- ordered Hf0.5Zr0.25Ti0.25N (C2/m, No. 12), ε_[100] = -2%, uniaxial: DFT (r2SCAN) N(E) within ~0.2 eV of EF 0.355 states/eV per atom, strain-induced change in total energy 5.354 meV atom⁻¹, applied uniaxial stress (σ > 0 for tension) -7.445 GPa
- CuRu3Y2 (R-3m, No. 166), +3.6% (0001) biaxial strain, out-of-plane dimension fixed: DFT (r2SCAN) N(E) within ~0.2 eV of EF 1.145 states/eV per atom, strain-induced change in total energy 50.17 meV atom⁻¹, direction-averaged in-plane stress σip (positive for tension) 11.78 GPa
- CuCoW (I4mm, No. 107): r2SCAN+rVV10 N(E) within ~0.2 eV of EF 0.600 states/eV per atom, mean Fermi speed 1.771 10⁵ m/s
- Zn3CoTi4 (P4/mmm, No. 123): hybrid DFT (HSE06) N(E) within ~0.2 eV of EF 0.454 states/eV per atom